Simulation summary

* Au13In2 (P-1): r²SCAN mean Bader charge (Au) -0.15 e, mean Bader charge (In) 0.94 e
* Y8As3PSe4 (R-3m): r²SCAN mean Bader charge (Y) 1.77 e, mean Bader charge (As) -1.98 e, mean Bader charge (P) -2.09 e, mean Bader charge (Se) -1.54 e